DFT results

r2SCAN+rVV10 run on TiPtSb [F-43m] finished: formation energy = -0.7 eV per atom
DFT-r2SCAN run on lanthanum diiodide [I4/mmm, No. 139] finished: formation energy = -1.6 eV per atom
DFT-r2SCAN run on Pt2Au2ZrO5 [Pm, No. 6] finished: formation energy = -1.3 eV per atom
DFT-r2SCAN run on PbRhO3 [Cmcm, No. 63] finished: formation energy = -1.0 eV per atom
r2SCAN+rVV10 run on ScAlP2 [Pnma, No. 62] finished: formation energy = -0.9 eV per atom
r2SCAN+rVV10 run on AgBi2Te4 [Pm, No. 6] finished: formation energy = -0.2 eV per atom
r2SCAN+U run on barium diuranate [I4/mmm, No. 139] finished: formation energy = -3.2 eV per atom; vs expt.: BaU2O7 (I41/amd): formation enthalpy = -3237.2 kJ/mol (298.15 K, solution calorimetry)
DFT-r2SCAN run on Sr2Zn2SiN4 [Pc] finished: formation energy = -0.7 eV per atom